At the PBEsol level, L10 CoPt (space group P4/mmm, No. 123) (biaxially strained by +4.5% in the (001) plane) shows an average in-plane normal stress (+ tensile, − compressive) of 11.96 GPa. According to r2SCAN, Hf4Fe3Rh (space group P4/mmm) has an average volume per atom of 15.9 Å³ per atom. According to HSE06, Ru2CoAgAl6 (space group Amm2) (at 5 GPa) has a calculated band gap of 0.00 eV. At the r2SCAN level, PtZn7Ag (space group Fmm2) shows a bulk modulus B of 115 GPa. At the MACE-MPA-0 (machine-learned potential) level, In3 O2 Pb7 (space group Cmmm, No. 65) shows an average volume per atom of 26.5 Å³ per atom. According to PBEsol, C3 P1 Ta4 (space group R-3m, No. 166) has a calculated band gap of 0.00 eV. According to r2SCAN, TiTe3 (titanium tritelluride) (space group P4/mmm, No. 123) (keeping the SnTe3 lattice) has a bulk modulus B of 31 GPa. According to rev-vdW-DF2, Pt2Ni3IrAl6 (space group Amm2) (remark: doubtful: it includes the strain energy of another functional's geometry) has a ΔHf of -0.79 eV/atom. At the EAM (force field) level, Co1 Ni4 Pt1 (space group C2/m, No. 12) shows a bulk modulus B of 196 GPa. At the PBEsol level, Ca1 Nb2 S6 (space group C2/m, No. 12) shows an average volume per atom of 23.6 Å³ per atom. At the HSE06 level, Ca1 Mg1 Rb2 Sb2 (space group P-4m2, No. 115) (-0.5% uniaxial deformation along [001]) shows a lattice parameter a of 5.125 Å, a cell parameter along the c axis of 8.554 Å, a mass density of 3.539 g/cc, an average nearest-neighbor distance ⟨dNN⟩ of 3.316 Å, a distance from magnesium to the closest atom in its first coordination shell of 3.063 Å and a maximum first-shell bond length around magnesium of 3.063 Å. According to rev-vdW-DF2, Mo1 N4 Nb3 (space group P-6m2, No. 187) (biaxially strained by +1% in the (0001) plane) has an average volume per atom of 10.6 Å³ per atom. At the rev-vdW-DF2 level, C6H5NO3 (space group P21/m) (remark: doubtful) shows an electron effective mass of 2.70 m_0. According to r2SCAN, Br1 I1 Na2 (space group R-3m, No. 166) has an average volume per atom of 29.7 Å³ per atom. According to r2SCAN+D3(BJ), Hf1 Se8 Sn3 (space group P-3m1, No. 164) (keeping the VSn3Se8 lattice) has an average nearest-neighbor distance ⟨dNN⟩ of 2.679 Å and a mean distance d_avg of the 6 nearest atoms from the Hf site of 2.675 Å. At the PBEsol level, beta-Ga2Se3 (space group Cc) (+1% uniaxial strain along [010]) shows an energy relative to the unstrained structure of 0.240 meV atom⁻¹ and a σ (uniaxial, tension positive) of 0.429 GPa.